Q: What does ωB97M-V//r²SCAN+rVV10 give for GeCl4 adsorbed on Si(100)-(2×1), with one Cl on each dimer atom (coverage 0.85 per nm², intact) (remark: not checked against measurements)?
A: The adsorption energy (negative if bound) is -0.34 eV.

Task: estimate the rev-vdW-DF2//r²SCAN+rVV10 result for Mo(CO)₆/α-quartz SiO₂(0001) (bare, Si–O–Si-terminated) (coverage 0.70 per nm², intact) (remark: not checked against measurements).
Answer: adsorption energy (negative if bound) -0.30 eV

Q: What does r²SCAN+rVV10 give for W(NtBu)2(NMe2)2 adsorbed on β-Si3N4(0001) with 6.0 NH2 and 6.0 NH per nm² (coverage 0.67 per nm², intact) (remark: not checked against measurements)?
A: The adsorption energy (negative if bound) is -0.83 eV.

Q: What does RPBE-D3//r²SCAN+rVV10 give for adsorption system of TiCl$_4$ on hydroxylated HfO$_2$($\bar{1}$11) (monoclinic phase), 2.3 terminal and 2.3 bridging OH nm^-2 (coverage 0.76 per nm², intact) (remark: not checked against measurements; a bond of the surface opens)?
A: The adsorption energy (negative if bound) is -1.87 eV.

Task: estimate the rev-vdW-DF2//r²SCAN+rVV10 result for WO2Cl2 adsorbed on hydroxylated α-Al2O3(0001), with 15.3 bridging OH per nm² (coverage 0.73 per nm², intact) (remark: not checked against measurements; a bond of the surface opens).
Answer: adsorption energy (negative if bound) -1.04 eV